DFT results

compound; method; remark; reaction barrier referenced to the separately adsorbed reactants [eV]
the reaction CH3C(O)2CHC(CH2)O* + O* → CH3C(O)2CHC(CH)O* + OH* on Rh(100); optB88-vdW//rev-vdW-DF2; the same calculation in rev-vdW-DF2 missed its lab check; 1.41